Simulation summary

Within HSE06+SOC, electrons as charge carriers in GaSiS3 (P-31m) is found to have a highest power factor over relaxation time (300 K) of 12 ×10¹⁰ W/(m K² s), a highest power factor over relaxation time (600 K) of 32 ×10¹⁰ W/(m K² s) and a highest power factor over relaxation time (900 K) of 53 ×10¹⁰ W/(m K² s).
Holes in AgBiSeS (P63mc) was studied in r2SCAN+SOC (remark: The undoped crystal's own electrons and holes change the coefficient by 10 μV/K or more up to 10¹⁹ per cm³ at 600 K and up to 10²⁰ at 900 K, and the second set's often at heavier doping and lower temperature too. Those values, of which some even have their sign reversed, hang on the gap, and on giving electrons and holes the same relaxation time. r2SCAN usually makes a gap too narrow. HSE06 gives these bands a gap of 0.85 eV), where its highest power factor over relaxation time (300 K) equals 35 ×10¹⁰ W/(m K² s), its highest power factor over relaxation time (600 K) equals 70 ×10¹⁰ W/(m K² s) and its highest power factor over relaxation time (900 K) equals 88 ×10¹⁰ W/(m K² s).
Electrons in In2Se3 (Cc) was studied in HSE06+SOC, where its highest power factor over relaxation time (300 K) equals 1.5 ×10¹⁰ W/(m K² s), its highest power factor over relaxation time (600 K) equals 4.2 ×10¹⁰ W/(m K² s) and its highest power factor over relaxation time (900 K) equals 7.5 ×10¹⁰ W/(m K² s).
Within r2SCAN+SOC, holes in TbCoSi3 (I4mm) (remark: The undoped crystal's own electrons and holes change the coefficient by 10 μV/K or more up to 10²¹ per cm³ at 300 K, up to 10²¹ at 600 K and up to 10²¹ at 900 K, and the second set's often at heavier doping and lower temperature too. Those values, of which some even have their sign reversed, hang on the overlap, and on giving electrons and holes the same relaxation time) is found to have a highest power factor over relaxation time (300 K) of 0.14 ×10¹⁰ W/(m K² s), a highest power factor over relaxation time (600 K) of 0.12 ×10¹⁰ W/(m K² s) and a highest power factor over relaxation time (900 K) of 0.019 ×10¹⁰ W/(m K² s).
Within HSE06+SOC, holes in Hf(SO4)2 (Pnma) (remark: The holes are so heavy that they may hop rather than move in bands, which the calculation assumes) is found to have a highest power factor over relaxation time (300 K) of 8.7 ×10¹⁰ W/(m K² s), a highest power factor over relaxation time (600 K) of 10 ×10¹⁰ W/(m K² s) and a highest power factor over relaxation time (900 K) of 10 ×10¹⁰ W/(m K² s).
Within HSE06+SOC, electrons as charge carriers in Sr5P4 (Cmce) is found to have a highest power factor over relaxation time (300 K) of 40 ×10¹⁰ W/(m K² s), a highest power factor over relaxation time (600 K) of 59 ×10¹⁰ W/(m K² s) and a highest power factor over relaxation time (900 K) of 67 ×10¹⁰ W/(m K² s).
Within HSE06+SOC, holes in Sr2Sb2O2Se3 (C2/m) is found to have a highest power factor over relaxation time (300 K) of 7.2 ×10¹⁰ W/(m K² s), a highest power factor over relaxation time (600 K) of 24 ×10¹⁰ W/(m K² s) and a highest power factor over relaxation time (900 K) of 45 ×10¹⁰ W/(m K² s).
Within r2SCAN+SOC, electrons as charge carriers in C12H24CaCl2N6O7 (C2) (remark: The electrons are so heavy that they may hop rather than move in bands, which the calculation assumes) is found to have a highest power factor over relaxation time (300 K) of 11 ×10¹⁰ W/(m K² s), a highest power factor over relaxation time (600 K) of 9.3 ×10¹⁰ W/(m K² s) and a highest power factor over relaxation time (900 K) of 8.4 ×10¹⁰ W/(m K² s).
Within r2SCAN+SOC, holes in Cu2ZnSnSe2S2 (Fmm2) (remark: The undoped crystal's own electrons and holes change the coefficient by 10 μV/K or more up to 10¹⁸ per cm³ at 300 K, up to 10¹⁹ at 600 K and up to 10²⁰ at 900 K, and the second set's often at heavier doping and lower temperature too. Those values, of which some even have their sign reversed, hang on the gap, and on giving electrons and holes the same relaxation time. r2SCAN usually makes a gap too narrow. HSE06 gives these bands a gap of 0.82 eV) is found to have a highest power factor over relaxation time (300 K) of 13 ×10¹⁰ W/(m K² s), a highest power factor over relaxation time (600 K) of 44 ×10¹⁰ W/(m K² s) and a highest power factor over relaxation time (900 K) of 73 ×10¹⁰ W/(m K² s).
Within r2SCAN+SOC, holes in SmTiO3Cl (C2/m) is found to have a highest power factor over relaxation time (300 K) of 25 ×10¹⁰ W/(m K² s), a highest power factor over relaxation time (600 K) of 28 ×10¹⁰ W/(m K² s) and a highest power factor over relaxation time (900 K) of 28 ×10¹⁰ W/(m K² s).
Within HSE06+SOC, holes in CaBiO3 (P21/c) is found to have a highest power factor over relaxation time (300 K) of 15 ×10¹⁰ W/(m K² s), a highest power factor over relaxation time (600 K) of 29 ×10¹⁰ W/(m K² s) and a highest power factor over relaxation time (900 K) of 40 ×10¹⁰ W/(m K² s).
Electrons as charge carriers in SrSi7N10 (Pc) was studied in HSE06+SOC, where its highest power factor over relaxation time (300 K) equals 2.8 ×10¹⁰ W/(m K² s), its highest power factor over relaxation time (600 K) equals 7.2 ×10¹⁰ W/(m K² s) and its highest power factor over relaxation time (900 K) equals 12 ×10¹⁰ W/(m K² s).